Au2SiTe4 (I-42m), (101) surface, 5.2 Å film | PET-OMat-S (machine-learned potential) | surface formation energy 0.15 J m⁻²